orthorhombic Cu$_3$SbS$_2$Te$_2$ (space group Cmm2), at the lattice parameters of Cu$_3$VS$_2$Te$_2$ by r²SCAN (remark: without LO-TO splitting) -> highest Γ-point phonon frequency 296 cm⁻¹